When CdTiTeO6 (P6322) is calculated with r2SCAN, the ΔHf is -1.89 eV atom⁻¹.